Computed values

Task: estimate the MS1 result for a (1 0 0)-oriented surface of CdHg2S3 (No. 36) (t_film = 18.6 Å).
Answer: ionization potential 5.2 eV

Q: What does HSE06+D3(BJ) give for a neutral vacancy on the S sublattice (V_S) (site 1 of 8) in Hf2ZrNbS8 (No. 6) (24 atoms per supercell)?
A: The N(E) within ~0.4 eV of E_F is 0.285 states/eV per atom.

Q: What does DFT-PBEsol give for a (1 0 0)-oriented surface of BaGa (No. 139) (t_film = 7.3 Å)?
A: The specific surface energy is 0.7 J/m2.

Task: estimate the DFT-r2SCAN result for a (1 1 0)-oriented surface of V3Mo2Rh (No. 123) (t_film = 4.3 Å).
Answer: average nearest-neighbor distance 2.461 Å, distance between the top and bottom atomic planes of the slab 2.020 Å and minimum distance between any two atoms 2.451 Å

Q: What does DFT-PBEsol give for a neutral vacancy on the O sublattice (v_O) (next to 3 Mg and 3 V) in Mg2VO3 (No. 12) (48 atoms per supercell)?
A: The net spin magnetization integrated over the cell is 0.000 Bohr magnetons and the highest spin magnetic moment among all atomic sites is 2.011 Bohr magnetons.

Q: What does DFT-r2SCAN give for a neutral Te vacancy (site 5 of 6) in CdZn5Te6 (P3m1) (36-atom cell, from the pure elements)?
A: The formation energy is 3.4 eV.

Task: estimate the rigid-ion Morse (force field) result for Ti2SiO6 (Cc) (remark: doubtful).
Answer: SiO2–TiO2 mixing energy (C2/c endmembers as reference) 13.87 meV per atom

Q: What does HSE03 give for CaAl2Te4 (No. 125)?
A: The calculated smallest valence-to-conduction band gap at the same k-point is 1.873 eV and the hole eff. mass (directional harmonic avg.) is 0.478 m_e.